[r2SCAN] tetragonal Sr2CuAu4Ge3 in P-4m2: density of states at the Fermi level with spin-orbit coupling = 0.34 per eV per atom